monoclinic bismuth indate (#8) by HSE06 -> mean distance from the In site to its 5 nearest neighbours 2.120 Å